* in-diffusion of O at Mo/Si-terminated tetragonal MoSi₂(110), the most weakly bound atom of an adsorbed layer of 9.3 O atoms/nm² (5 per cell), with the others left on the surface, from its most stable site up to 2.15 Å deep to that 2.15 to 4.3 Å deep: BEEF-vdW on rescaled rev-vdW-DF2 geometries (remark: not checked against measurements; metastable, as a structure with a displaced host atom lies lower; the saddle leads to a state with a displaced host atom; not the effective barrier, as the route passes a lower minimum that would trap the atom) saddle-point energy relative to the initial site, ZPE not included 2.74 eV